DFT results

Calculations on N on C's site next to O on C's site in C (Fd-3m) (charge +1, C3v symmetry) with PBEsol at r2SCAN's lattice yield an average N–C bond length over 3 bonds to the defect N of 1.455 Å and an average O–C bond length over 3 bonds to the defect O of 1.512 Å.